Simulation summary

Formula	Space group	System	Method	Remark	Result
AuBi2	Fm-3m, #225	-	SevenNet-0 (machine-learned potential)	-	G_VRH 9.54 GPa; Hill-averaged Young's modulus 27.30 GPa; elastic stiffness c11 83.32 GPa; elastic stiffness c12 57.87 GPa; elastic stiffness c44 7.85 GPa; Poisson's ratio (Voigt–Reuss–Hill average) 0.431
Li4YTaO6	C2, #5	-	GW (G0W0 from PBEsol)	-	theoretical E_gap 6.00 eV
CuPt-ordered Ga2PAs	R3m	+1.5% biaxial strain in the (11-20) plane	PET-OMat-S (machine-learned potential)	-	average volume per atom 22.8 Å3/atom
Pt2MnGa	Fm-3m, #225	constrained to the Co2MnGa lattice	GGA-PBE	-	magnetic moment 0.90 μ_B/atom
CaMgPt3O8	R3m, #160	-	LDA	-	density 8.231 g/cm^3; mean nearest-neighbor separation 2.034 Å; unit cell dimension a 6.112 Å; c-axis lattice parameter 14.55 Å; average distance from the Mg site to its 6 nearest neighbors 2.180 Å
Na2NBr	P-6m2	-	PET-MAD-S 1.6 (machine-learned potential)	-	average volume per atom 21.2 Å3/atom
Ge3Si3N8	Pm, #6	biaxially strained by -1.5% in the (001) plane	HSE06@PBE	-	theoretical min. direct gap 5.074 eV
Pt3Zn3Sb2	Pmm2, #25	under an applied pressure of 2 GPa	GGA-PBEsol	-	maximum first-shell bond length around zinc 3.105 Å; volume change -1.684 %
Pb2HfTiO6	P4/mmm, #123	-	GGA-PBEsol	-	hole eff. mass (directional harmonic avg.) 0.431 m_e
AgCu2Sn	R-3m	at 4.5 GPa	LAK	-	DOS near EF (about ±0.2 eV) 0.206 states/eV per atom
Si-XII	-	biaxially strained by -2% in the (0001) plane	GGA-PBE	-	strain energy 9.142 meV per atom; avg. in-plane stress (+ = tension) -4.063 GPa
NiHg4	Im-3m, #229	under an applied pressure of 3 GPa	r²SCAN	-	DOS near EF (about ±0.2 eV) 0.233 states/eV per atom
In3AlP4	Pm	on the lattice of In3AlAs4	rev-vdW-DF2	-	electron effective mass m* 0.04 m_e
HfSnO4	P21212	-	GGA-PBEsol	-	formation energy per atom -2.69 eV atom⁻¹
InS	-	atomically thin sheet, uniaxial strain εyy = -1.5%, y in-plane and ⊥ shortest lattice vector	r²SCAN	-	IP 6.65 eV
Mg3CdS4	P-43m	-4.5% biaxial strain in the (111) plane, other dimensions held	GLLB-SC	-	electron effective mass m* 0.29 m_e
BaFCl	P4/nmm, #129	-	r²SCAN	-	hole eff. mass (directional harmonic avg.) 1.600 m_e
CoNiGeSi	Pmc21	+3% uniaxial strain along [100]	PET-MAD-S 1.6 (machine-learned potential)	-	average volume per atom 12.4 Å3/atom
CaPbO2	Pmma	-	GGA-PBEsol	-	average volume per atom 15.9 Å3/atom
W2MoReS8	P3m1, #156	under +1.5% shear between [1-100] and [0001]	r²SCAN+D3(BJ)	-	mean nearest-neighbor separation 2.398 Å; shortest W–neighbor distance in the first coordination shell 2.406 Å; maximum first-shell bond length around tungsten 2.408 Å
CsAgO	I4/mmm, #139	relaxed from I4/m	GGA-PBEsol	-	formation energy per atom -0.82 eV atom⁻¹
LaBiLu2O6	P-3m1, #164	-	GGA-PBE	-	hole eff. mass (directional harmonic avg.) 1.688 m_e
tetragonal LiInO2	-	+2.4% (001) biaxial strain, out-of-plane dimension fixed	GGA-PBEsol	without LO-TO splitting	maximum zone-center phonon frequency (no LO-TO splitting) 486 cm-1
ScGa3C3	P63/mmc, #194	-	PET-OMat-S (machine-learned potential)	-	formation energy per atom 0.08 eV atom⁻¹